Simulation summary

Compound, Method, Remark, Segregation energy referenced to the solute's lowest-energy site in bulk Mo (negative values favor segregation) [eV]
B transport along the Σ9 (114)[1-10] symmetric tilt GB in bcc Mo, RPBE, the same calculation in r2SCAN missed its lab check, -3.19